Computed values

* amorphous ternary oxide containing indium and gallium in a mole ratio of 1 to 5, Ga atom (neighbours O at 1.90, 1.92 and 1.92 Å; nearest metal Ga at 3.11 Å; 1.74 Å from the defect) with the most spin in its sphere at an O vacancy (charge +1; the missing O was bonded to 3 Ga; nearest metals Ga at 1.7 Å, Ga at 2.7 Å, Ga at 2.7 Å, Ga at 3.2 Å and Ga at 3.3 Å): r2SCAN meta-GGA (remark: not checked against measurements; a learned potential made the glass; this method's Ga and In couplings were 30 to 70% too small in two measured radicals; the isotropic part lacks core polarization; this form is never the stable one in HSE06) isotropic hyperfine parameter for ⁶⁹Ga 3987 MHz, ⁶⁹Ga principal hyperfine coupling (smallest in magnitude) 3916 MHz, intermediate-magnitude principal value of the ⁶⁹Ga hyperfine tensor 3919 MHz, largest-magnitude ⁶⁹Ga A-tensor principal component 4126 MHz
* amorphous InGaZnO4 quenched at 3 K/ps, Ga atom (neighbours O at 1.79, 1.85, 1.89 and 1.92 Å; nearest metal Zn at 2.82 Å; 4.07 Å from the defect) at an O vacancy holding one H (charge 0; as H on metal; the missing O was bonded to 1 In, 1 Ga and 1 Zn; nearest metals Zn at 1.7 Å, In at 2.0 Å, Ga at 2.4 Å, Ga at 3.4 Å and Ga at 3.6 Å): r2SCAN meta-GGA (remark: not checked against measurements; a learned potential made the glass; this method's Ga and In couplings were 30 to 70% too small in two measured radicals; the isotropic part lacks core polarization; this form is never the stable one in HSE06) isotropic hyperfine parameter for ⁶⁹Ga 47.8 MHz, ⁶⁹Ga principal hyperfine coupling (smallest in magnitude) 45.6 MHz, intermediate-magnitude principal value of the ⁶⁹Ga hyperfine tensor 45.9 MHz, largest-magnitude ⁶⁹Ga A-tensor principal component 51.7 MHz
* amorphous ternary oxide containing gallium and zinc in a mole ratio of 2 to 1, Ga atom (neighbours O at 1.82, 1.83 and 1.87 Å; H at 1.71 Å; nearest metal Ga at 2.82 Å; 1.68 Å from the defect) at an O vacancy holding one H (charge 0; as H on metal; the missing O was bonded to 3 Ga; nearest metals Ga at 1.7 Å, Ga at 1.9 Å, Ga at 2.2 Å, Zn at 3.1 Å and Ga at 3.1 Å): r2SCAN meta-GGA (remark: not checked against measurements; a learned potential made the glass; this method's Ga and In couplings were 30 to 70% too small in two measured radicals; the isotropic part lacks core polarization; this form is never the stable one in HSE06) isotropic hyperfine parameter for ⁶⁹Ga 68.0 MHz, ⁶⁹Ga principal hyperfine coupling (smallest in magnitude) 49.0 MHz, intermediate-magnitude principal value of the ⁶⁹Ga hyperfine tensor 53.0 MHz, largest-magnitude ⁶⁹Ga A-tensor principal component 101 MHz
* amorphous In-Ga-Zn-O (In:Ga:Zn = 1:3:2), Ga atom (neighbours O at 1.82, 1.87 and 1.88 Å; nearest metal Zn at 2.92 Å; 1.76 Å from the defect) with the most spin in its sphere at an O vacancy (charge +1; the missing O was bonded to 3 In and 1 Ga; nearest metals Ga at 1.8 Å, In at 2.4 Å, In at 2.5 Å, In at 2.6 Å and Zn at 3.0 Å): LAK on r²SCAN geometries (remark: not checked against measurements; a learned potential made the glass; the isotropic part lacks core polarization; this form is never the stable one in HSE06) isotropic hyperfine parameter for ⁶⁹Ga 2076 MHz, ⁶⁹Ga principal hyperfine coupling (smallest in magnitude) 2006 MHz, intermediate-magnitude principal value of the ⁶⁹Ga hyperfine tensor 2008 MHz, largest-magnitude ⁶⁹Ga A-tensor principal component 2214 MHz
* amorphous ternary oxide containing indium and gallium in a mole ratio of 1 to 1, Ga atom (neighbours O at 1.86, 1.87, 1.90, 1.94 and 2.22 Å; nearest metal Ga at 3.15 Å; 4.26 Å from the defect) at an O vacancy holding one H (charge 0; as H on metal; the missing O was bonded to 3 In; nearest metals In at 1.9 Å, In at 2.1 Å, Ga at 3.2 Å, In at 3.3 Å and In at 3.5 Å): LAK on r²SCAN geometries (remark: not checked against measurements; a learned potential made the glass; it may ionize in a larger cell; the isotropic part lacks core polarization; this form is never the stable one in HSE06) isotropic hyperfine parameter for ⁶⁹Ga 93.0 MHz, ⁶⁹Ga principal hyperfine coupling (smallest in magnitude) 88.0 MHz, intermediate-magnitude principal value of the ⁶⁹Ga hyperfine tensor 89.0 MHz, largest-magnitude ⁶⁹Ga A-tensor principal component 101 MHz
* amorphous Ga2O3, Ga atom (neighbours O at 1.85, 1.86, 1.88 and 1.90 Å; nearest metal Ga at 2.85 Å; 1.86 Å from the defect) at an O vacancy (charge +1; the missing O was bonded to 3 Ga; nearest metals Ga at 1.7 Å, Ga at 1.9 Å, Ga at 2.0 Å, Ga at 3.1 Å and Ga at 3.4 Å): HSE06 on r²SCAN geometries (remark: not checked against measurements; a learned potential made the glass; this method's Ga and In couplings were 30 to 70% too small in two measured radicals; the isotropic part lacks core polarization; this form is never the stable one in HSE06) isotropic hyperfine parameter for ⁶⁹Ga 238 MHz, ⁶⁹Ga principal hyperfine coupling (smallest in magnitude) 226 MHz, intermediate-magnitude principal value of the ⁶⁹Ga hyperfine tensor 227 MHz, largest-magnitude ⁶⁹Ga A-tensor principal component 260 MHz
* amorphous ternary oxide containing gallium and zinc in a mole ratio of 1 to 1, Ga atom (neighbours O at 1.81, 1.81, 1.84 and 1.92 Å; nearest metal Zn at 2.90 Å; 3.27 Å from the defect) at an O vacancy (charge +1; the missing O was bonded to 1 Ga and 2 Zn; nearest metals Ga at 1.6 Å, Zn at 1.6 Å, Zn at 2.5 Å, Ga at 3.3 Å and Ga at 3.3 Å): LAK on r²SCAN geometries (remark: not checked against measurements; a learned potential made the glass; the isotropic part lacks core polarization; this form is never the stable one in HSE06) isotropic hyperfine parameter for ⁶⁹Ga 29.2 MHz, ⁶⁹Ga principal hyperfine coupling (smallest in magnitude) 26.0 MHz, intermediate-magnitude principal value of the ⁶⁹Ga hyperfine tensor 26.6 MHz, largest-magnitude ⁶⁹Ga A-tensor principal component 35.0 MHz
* amorphous ternary oxide containing gallium and zinc in a mole ratio of 5 to 1, Ga atom (neighbours O at 1.88, 1.91, 1.96 and 2.04 Å; H at 1.71 Å; nearest metal Ga at 2.89 Å; 1.71 Å from the defect) at an O vacancy holding one H (charge 0; as H on metal; the missing O was bonded to 3 Ga; nearest metals Ga at 1.7 Å, Ga at 1.9 Å, Ga at 2.1 Å, Ga at 3.4 Å and Ga at 3.5 Å): LAK on r²SCAN geometries (remark: not checked against measurements; a learned potential made the glass; it may ionize in a larger cell; the isotropic part lacks core polarization; this form is never the stable one in HSE06) isotropic hyperfine parameter for ⁶⁹Ga 711 MHz, ⁶⁹Ga principal hyperfine coupling (smallest in magnitude) 677 MHz, intermediate-magnitude principal value of the ⁶⁹Ga hyperfine tensor 680 MHz, largest-magnitude ⁶⁹Ga A-tensor principal component 777 MHz